{"compound": "OH-terminated amorphous InGaZnO4 (6.9 OH nm⁻²)", "system": "N atom (bonded to 2 C and Sn; accepting an H bond from O) of intact adsorbed Sn(NMe2)4, at a coverage of 0.86/nm²", "method": "r²SCAN ΔSCF on r²SCAN+rVV10 geometries", "remark": "its lab check passed, but had no case like this; one small patch, and a learned potential made the glass; the surface is metastable, as it has a lower form; at best metastable, as a reacted form is lower", "core-level N 1s binding energy (from the vacuum level of the adsorbate-free surface, calibrated to one measured line) [eV]": 403.50}
{"compound": "bare, unpassivated (100) MgO", "system": "N atom (in H9NSi3; bonded to 3 Si, and to Mg of the surface) of reacted trisilylamine (rearranged), at a coverage of 0.71/nm²", "method": "PBEsol ΔSCF on r²SCAN+rVV10 geometries", "remark": "its lab check passed, but had no case like this; other products may be lower", "core-level N 1s binding energy (from the vacuum level of the adsorbate-free surface, calibrated to one measured line) [eV]": 401.52}
{"compound": "clean Ir(111) surface", "system": "N atom (in CH3N; bonded to C, and to 3 Ir of the surface) of the adsorbed product of the step NMe2* → NMe* + CH3* (earlier: NMe2 is adsorbed alone), at a coverage of 0.98/nm²", "method": "RPBE ΔSCF on r²SCAN+rVV10 geometries", "remark": "its lab check passed, but had no case like this; the product may have lower forms", "core-level N 1s binding energy (from the Fermi level, calibrated to one measured line) [eV]": 398.28}
{"compound": "β-Si3N4(0001) slab terminated by 6.0 NH2 and 6.0 NH per square nanometer of surface", "system": "surface N atom (bonded to H and Si, and to Ta of the adsorbate; donating an H bond to N; 0.1 Å above the adsorbate-free surface's top heavy atom) beside intact adsorbed TaCl5, at a coverage of 0.67/nm²", "method": "PBEsol ΔSCF on r²SCAN+rVV10 geometries", "remark": "its lab check passed, but had no case like this; a bond of the surface opens", "core-level N 1s binding energy (from the vacuum level of the adsorbate-free surface, calibrated to one measured line) [eV]": 400.58, "core-level N 1s binding-energy shift (relative to the substrate's own line) [eV]": 0.03}
{"compound": "α-cristobalite SiO2(101) with 4.9 Q³ silanols/nm²", "system": "N atom (in C4H11NSi; bonded to 2 C and Si; accepting an H bond from O) of the adsorbed product of the step O-SiMe2(NMe2)* + H → O-SiMe(NMe2)(CH2)* + H2 (earlier: SiMe2(NMe2)2 binds at O-H and loses NMe2 as HNMe2), at a coverage of 0.61/nm²", "method": "PBEsol ΔSCF on r²SCAN+rVV10 geometries", "remark": "its lab check passed, but had no case like this; the product may have lower forms", "core-level N 1s binding energy (from the vacuum level of the adsorbate-free surface, calibrated to one measured line) [eV]": 404.71}
{"compound": "gaseous nitrosyl fluoride (FNO)", "system": "N atom (bonded to O and F), isolated molecule", "method": "r²SCAN ΔSCF on r²SCAN+rVV10 geometries", "core-level N 1s binding energy (from the vacuum level, calibrated to one measured line) [eV]": 413.06, "core-level N 1s binding-energy shift (relative to N bonded to 3 H in gaseous NH3) [eV]": 7.54, "initial-state part of the N 1s shift (relative to N bonded to 3 H in gaseous NH3) [eV]": 7.16, "final-state (screening) part of the N 1s shift (relative to N bonded to 3 H in gaseous NH3) [eV]": 0.38}
{"compound": "metal-insulator-metal stack (monoclinic HfO2(010), W(110) electrodes, O excess of 5.6 atoms/nm²)", "system": "added N atom (bonded to 2 W at 2.03 to 2.14 Å and 2 Hf at 2.13 to 2.15 Å; 1.7 Å into the monoclinic HfO2(010) from the electrode's outer plane) at N on O's site (1.7 Å into the monoclinic HfO2(010) from the electrode's outer plane) in a stack", "method": "LAK ΔSCF on r²SCAN geometries", "remark": "atoms' shifts narrowly missed their lab check; one small model of the interface; the oxide's binding energies are probably too high", "core-level N 1s binding energy (from the Fermi level, calibrated to one measured line) [eV]": 396.38}
{"compound": "gaseous tert-butylhydrazine (tBuNHNH2)", "system": "N atom (bonded to 2 H and N), isolated molecule", "method": "RPBE ΔSCF on r²SCAN+rVV10 geometries", "core-level N 1s binding energy (from the vacuum level, calibrated to one measured line) [eV]": 405.36, "core-level N 1s binding-energy shift (relative to N bonded to 3 H in gaseous NH3) [eV]": -0.16}